{"compound": "bare TiN(100)", "system": "reaction [CH3O]* + Mo(CO)6 → [CH3O]Mo(CO)5* + CO at a full inhibitor layer of trimethoxy(propyl)silane (bound by Si(nPr)(OMe)3 → SiC5H13O2* + CH3O*; 1.7 per nm²), 1.78 nm² cell, gas at 10 Pa", "method": "transition-state theory on rev-vdW-DF2//r²SCAN+rVV10", "remark": "not checked against measurements; an unconfirmed saddle; with estimated vibrations", "Arrhenius activation energy of the reaction from the adsorbed state (250 °C) [eV]": 1.25, "log10 of the rate constant of the reaction from the adsorbed state in s⁻¹ (250 °C)": 1.0, "log10 of the reverse rate constant in s⁻¹ (250 °C)": 9.2, "log10 of the reaction probability per collision (250 °C)": -13.9}
{"compound": "a-SiO₂ slab with 4.1 surface OH per nm²", "system": "reaction [C6H5O]* + HfCl4 → Cl* + [C6H5O]HfCl3 at a full inhibitor layer of phenol (bound by phenol + OH* → C6H5O* + H2O; 4.1 per nm²), in-plane cell area 1.45 nm², pressure of the gas 10 Pa", "method": "transition-state theory on rev-vdW-DF2//r²SCAN+rVV10", "remark": "not checked against measurements; one patch of a glass that a learned potential made; the slab has a lower form; with estimated vibrations", "Arrhenius activation energy of the reaction from the adsorbed state (250 °C) [eV]": 2.41, "log10 of the rate constant of the reaction from the adsorbed state in s⁻¹ (250 °C)": -11.6, "log10 of the reverse rate constant in s⁻¹ (250 °C)": -5.3, "log10 of the reaction probability per collision (250 °C)": -24.7}
{"compound": "hydroxyl-covered (1̄11) face of monoclinic-phase HfO₂ with 2.3 singly coordinated and 2.3 bridging OH species per nm²", "system": "reaction Ru(dmbd)(CO)3 → RuC9H10O3* (in which the surface's O-H bond parts; Ru(dmbd)(CO)3 = tricarbonyl(2,3-dimethylbutadiene)ruthenium), in-plane cell area 1.31 nm², pressure of the gas 10 Pa", "method": "transition-state theory on ωB97M-V//r²SCAN+rVV10", "remark": "r2SCAN+rVV10 missed its lab check on sticking probabilities", "Arrhenius activation energy of the reaction from the adsorbed state (250 °C) [eV]": 0.91, "log10 of the rate constant of the reaction from the adsorbed state in s⁻¹ (250 °C)": 3.0, "log10 of the reverse rate constant in s⁻¹ (250 °C)": 6.2, "log10 of the forward rate per site in s⁻¹, ignoring the reverse reaction (250 °C)": -2.1}
{"compound": "clean W(110) surface", "system": "reaction AlMe2(OiPr) → AlC4H10O* + CH3* (AlMe2(OiPr) = isopropoxodimethylaluminium) at a full inhibitor layer of aniline (bound by aniline → C6H6N* + ½ H2; 2.7 per nm²), less one molecule per cell,, in-plane cell area 1.48 nm², pressure of the gas 10 Pa", "method": "transition-state theory on r²SCAN+rVV10", "remark": "not checked against measurements; with estimated vibrations", "Arrhenius activation energy of the reaction from the adsorbed state (250 °C) [eV]": 0.14, "log10 of the prefactor of the reaction from the adsorbed state in s⁻¹ (250 °C)": 13.1, "log10 of the rate constant of the reaction from the adsorbed state in s⁻¹ (250 °C)": 11.7, "log10 of the reverse rate constant in s⁻¹ (250 °C)": 9.2, "log10 of the forward rate per site in s⁻¹, ignoring the reverse reaction (250 °C)": 4.3}
{"compound": "clean Cu(111) surface", "system": "reaction Hf(NMe2)4 → C8H23HfN4* + H* (by C-H scission; Hf(NMe2)4 = tetrakis(dimethylamido)hafnium) at a full inhibitor layer of 1,3-diisopropylimidazol-2-ylidene (bound by IiPr → IiPr*; 1.3 per nm²), less one molecule per cell,, in-plane cell area 1.48 nm², pressure of the gas 10 Pa", "method": "transition-state theory on r²SCAN+rVV10", "remark": "not checked against measurements; an unconfirmed saddle; with estimated vibrations", "Arrhenius activation energy of the reaction from the adsorbed state (250 °C) [eV]": 0.84, "log10 of the prefactor of the reaction from the adsorbed state in s⁻¹ (250 °C)": 13.1, "log10 of the rate constant of the reaction from the adsorbed state in s⁻¹ (250 °C)": 5.0, "log10 of the reaction probability per collision (250 °C)": -2.5}
{"compound": "clean Ru(0001) surface", "system": "reaction Ru(acac)2(CO)2 → Ru(acac)2(CO)* + CO* (Ru(acac)2(CO)2 = bis(acetylacetonato)dicarbonylruthenium) at a full inhibitor layer of butanethiol (bound by BuSH → C4H9S* + ½ H2; 5.7 per nm²), in-plane cell area 1.57 nm², pressure of the gas 10 Pa", "method": "transition-state theory on r²SCAN+rVV10", "remark": "not checked against measurements; a surface atom is drawn up, over an unknown barrier; from a constrained structure, not a true saddle; with estimated vibrations", "Arrhenius activation energy of the reaction from the adsorbed state (250 °C) [eV]": 5.62, "log10 of the prefactor of the reaction from the adsorbed state in s⁻¹ (250 °C)": 11.4, "log10 of the rate constant of the reaction from the adsorbed state in s⁻¹ (250 °C)": -42.7, "log10 of the reaction probability per collision (250 °C)": -56.6}